According to MACE-MPA-0 (machine-learned potential), Cu$_4$Mn$_2$SnPtS$_8$ (Amm2) (remark: doubtful) has a mixing enthalpy with respect to I$\bar{4}$2m Cu$_2$MnSnS$_4$ and I$\bar{4}$2m Cu$_2$MnPtS$_4$ of 0.926 meV/atom.